metallic rhodium (Fm3̄m), O trapped at a vacancy, O next to 3 Rh by RPBE on rescaled r2SCAN geometries (remark: not checked against measurements) -> binding energy of interstitial oxygen to the vacancy excluding ZPE (positive for attraction) 1.51 eV, O–vacancy binding energy (relative to interstitial O, positive for attraction, with r2SCAN ZPE correction) 1.55 eV
zinc-blende gallium monoarsenide, molybdenum on the gallium site (Mo_Ga), with the pure elements as reservoirs by hybrid DFT (HSE06) (remark: a hybrid suits this metal reservoir poorly; not checked against measurements) -> defect formation energy E^f for a mid-gap Fermi level 2.73 eV, most stable charge state with the Fermi level at midgap 1 e, defect formation energy at the valence band maximum (q = +1) 2.05 eV, defect formation energy at the valence band maximum (q = 0) 2.91 eV, defect formation energy at the valence band maximum (q = -1) 4.05 eV
a-InGaZnO₄, In atom (bonded to 6 O; to 5 O without the defect; 2.58 Å from the defect) at interstitial H (charge +1; as a hydroxyl; nearest metals Zn at 2.5 Å, Zn at 2.5 Å, In at 2.6 Å, Zn at 2.7 Å and Ga at 3.1 Å) by DFT (r2SCAN) (remark: not checked against measurements; a learned potential made the glass; includes a lasting rearrangement of the glass; without the cell's charged background, about 0.2 eV higher per unit of positive charge; with the core hole its sign may differ) -> initial-state ΔBE(In 1s) vs. the In mean in the defect-free film 0.53 eV, initial-state In 1s core-level binding energy shift relative to the same atom in the defect-free structure -0.20 eV
purple plague (gold dialuminide) by DFT-PBEsol -> a-axis length 6.003 Å; vs experiment: a = 6 Å (fluorite, 298 K)
the gas-phase reaction SnCpMe3 → SnMe3 + Cp by PBE0-D3(BJ) (remark: not checked against measurements) -> bond dissociation enthalpy (BDE) at 298 K 236.3 kJ mol⁻¹, reaction entropy change at 298 K, 1 bar 180 J/(mol K)
a stack of MoSe2, MoSe2 and WSe2 (bottom to top) in AbA BcB CbC stacking, sites lettered from the bottom, anions in capitals, strained to a common lattice by r2SCAN+rVV10 (remark: not checked against measurements) -> energy of the valence band top at the Gamma point measured from the vacuum level above -5.223 eV, layer-projected weight of the valence band maximum (VBM) on layer 1 from the bottom 12 %, layer-projected weight of the valence band maximum (VBM) on layer 2 from the bottom 54 %, layer-projected weight of the valence band maximum (VBM) on layer 3 from the bottom 34 %, E_CBM(0.56 Γ→K) − E_vac (top side) -4.020 eV, layer 1 contribution to the CBM (layers counted from the bottom) 44 %
near-interface Si dangling bond with three Si back-bonds at SiO₂/Si(001), 0.7 Å into the Si from interface 2, total charge 0, reaction: Si• + H2 → Si-H + H by RPBE (remark: one path at one site in one model; the released atom ends up bonded, not free; an end point may not be fully relaxed; the same calculation in HSE06 missed its lab check) -> initial-state energy relative to the isolated neutral dangling bond and gas-phase H₂ 0.19 eV, relative energy of the final state (zero: separated neutral dangling bond and H₂ gas molecule) 0.42 eV, reaction energy for infinitely separated reactants and products 1.36 eV
hydrolytic cleavage of the silicon–oxygen bond of the SiO₂ model compound Si(OH)F₂-OSiH₃ by H2O in an aqueous medium, 3 further explicit waters, in pure water, associative path by PBE0-D3(BJ)/SMD//B3LYP-D4 (remark: this method missed its lab check; the change with temperature is unreliable) -> lg(k/s⁻¹) per bond from Eyring theory in pure H2O at 80 °C 5.0, lg(k/s⁻¹) per bond from Eyring theory in pure H2O at 160 °C 4.9
reaction AlH3(N(CH3)3)* → AlH2(N(CH3)3)* + H* on Ru(0001) precovered with 13.8 Al per nm², 1.02 nm² cell by harmonic transition-state theory on RPBE//rev-vdW-DF2 (remark: the surface itself rearranges; no saddle, as the path falls straight to the products; may be too fast, as any rise to the separated fragments isn't counted; further bonds break past the saddle) -> log10 of the reactive uptake coefficient per gas-surface collision at T = 300 °C -4.6
solid Al(C4H11N)(Me)Cl2 (C4H11N has SMILES CC(C)(C)N), molecular crystal, space group P212121, 4 formula units per primitive cell by r2SCAN+rVV10//rev-vdW-DF2 (remark: the same calculation in rev-vdW-DF2 missed its lab check on differences between like compounds) -> vibrationless sublimation energy Δ_subE at 0 K 116.1 kJ mol⁻¹, solid-to-gas enthalpy change at 298 K 111.1 kJ mol⁻¹
RuCp2 adsorbed on fluorinated bixbyite In2O3(111), with 3.4 bridging F per nm², coverage 0.56 per nm², intact by RPBE-D3//r2SCAN+rVV10 (remark: not checked against measurements) -> ΔE_ads (negative means binding) -0.97 eV
HfAuGa (P-6m2), r2SCAN structure by r2SCAN + SOC + Boltzmann transport with a constant relaxation time (remark: the same calculation in r2SCAN missed its lab check on Hall coefficients for a constant mean free path; the mean Hall coefficient's sign depends on the scattering that is assumed) -> weak-field ordinary Hall coefficient at 295 K with the magnetic field along the a axis 18.8 ×10⁻¹⁰ m³/C, 295 K low-field ordinary Hall coefficient (B along c, electrons negative, holes positive) 44.3 ×10⁻¹⁰ m³/C, direction-averaged ordinary low-field Hall coefficient R_H at 295 K (negative for electrons) 27.3 ×10⁻¹⁰ m³/C